Computed values

[HSE06] α-quartz SiO2 in No. 154, substitutional nitrogen on the oxygen site, charge 0, spin 1/2, about C1 symmetry, nucleus: O with 2 Si at 1.61 Å, 2.66 Å from the atom with the most spin: net p spin on the atom (in its PAW sphere) = 0.021 electrons